DFT results

Task: estimate the BEEF-vdW result for cubic KTaO3 (Pm-3m).
Answer: rigidity modulus μ of the isotropic aggregate 122 GPa, E (polycrystalline average) 299 GPa, ν (polycrystalline) 0.226, elastic stiffness c11 400 GPa, elastic stiffness c12 73.0 GPa and elastic stiffness c13 73.0 GPa
Experiment gives KTaO3 (Pm-3m) a shear modulus of 124 GPa, a Young's modulus of 316 GPa, a Poisson's ratio of 0.27, a C11 of 431 GPa (cubic, single crystal, 298 K) and a C12 of 103 GPa (cubic, single crystal, 298 K).